Calculated properties

r2SCAN meta-GGA predicts that antifluorite dilithium oxide (1 1 1) (5.3 Å thick film) has a calculated Eg of 3.3 eV. In experiments on bulk Li2O (Fm-3m), the band gap is 8.0 eV (single crystal).

r2SCAN meta-GGA predicts that Al2GaB3N3P3 [P31m] (remark: doubtful: it includes the strain energy of another functional's geometry) has a mixing enthalpy with respect to P3m1 AlBNP and P3m1 GaBNP of -1.065 meV/atom.

PBE+D3 predicts that a Cd(Ga) center (site 4 of 4) in Ga4Se3S [P3m1, no. 156] (1-in-16 replacement) has a calculated E_LUMO − E_HOMO of 0.000 eV.

WC predicts that the (0001) surface of hexagonal Gd2O3 [P-3m1] (6.0 Å film) (remark: doubtful: it includes the strain energy of another functional's geometry) has a surface energy of 0.9 J/m^2.

MACE-MPA-0 (machine-learned potential) gives NbW2Mo2 (0 1 0) [Fmmm, no. 69] (4.5 Å thick film) a surface energy of 2.7 J/m^2.

DFT-LDA predicts that the (111) surface of L12 Pt3Mn [Pm-3m] (9.1 Å film) has a calculated Eg of 0.0 eV.

DFT (PBE) gives the (100) surface of HfSiTe [P4/nmm] (3.7 Å film) a mean nearest-neighbour distance of 2.723 Å, a z_max − z_min of the slab's atomic positions of 3.350 Å and a minimum interatomic distance of 2.366 Å.

PBE0 gives a two-dimensional structure of MoSeTe [P63mc, no. 186] (thickness of 2 layers) a calculated minimum direct energy gap of 1.658 eV.